First-principles data

- one Cs atom on free-standing monolayer 1H-MoS2 with Re in place of one Mo, at its deepest site: r2SCAN+rVV10 (remark: the spin state depends on the k-mesh) Hirshfeld magnetic moment of Cs 0.00 μB, total magnetization 0.0 μB